DFT results

At the HSEsol level, HgCd7Al8Sb8Te8 (P1) shows a theoretical bandgap energy of 1.72 eV. At the r2SCAN level, Mg3Al9O15N (Pm) shows a theoretical bandgap energy of 4.95 eV. According to PBE0, HfSiO4 (I41/amd) has a theoretical bandgap energy of 8.02 eV. Measurements on HfSiO4 (amorphous) find a band gap of 6.0 eV. According to HSE06, the potassium sodium aluminum phosphide K2NaAlP2 (Ibam) has a theoretical bandgap energy of 2.33 eV. According to r²SCAN+D4, AgBiO2 (P21/m) has a theoretical bandgap energy of 1.54 eV. According to r2SCAN, GdSb2O4I (P21/c) has a theoretical bandgap energy of 2.51 eV. At the DD-r²SCANH with spin-orbit coupling level, AgZnGaS3 (C2221) shows a theoretical bandgap energy of 2.85 eV. According to HSE06, RaBe(PO4)F (Cc) has a theoretical bandgap energy of 7.73 eV. At the r2SCAN level, ordered Mg0.75Zn0.25Te (I-42m) shows a theoretical bandgap energy of 2.65 eV. According to QSGW, the silver cadmium gallium telluride AgCdGaTe3 (Cm) has a theoretical bandgap energy of 1.14 eV. According to r2SCAN, Y3CBi (Cmmm) has a theoretical bandgap energy of 0.00 eV. At the DD-RSH-CAM with spin-orbit coupling level, the bismuth indium sulfide Bi3InS6 (P21/m) shows a theoretical bandgap energy of 1.49 eV. At the HSE06 level, thallous chromate (Tl2CrO4) (Pnma) shows a theoretical bandgap energy of 3.11 eV. According to G0W0 with spin-orbit coupling, Ag2CdSiTeS3 (Cm) has a theoretical bandgap energy of 1.67 eV. According to DD-r²SCANH with spin-orbit coupling, Cu8Ga7BO16 (P1) has a theoretical bandgap energy of 1.95 eV. According to DD-r²SCANH with spin-orbit coupling, CdIn2GeN4 (I-42m) has a theoretical bandgap energy of 1.22 eV.